* CaLaPdCu (space group Amm2), Y_La defect, 1 out of 6: r2SCAN substitution energy -0.08 eV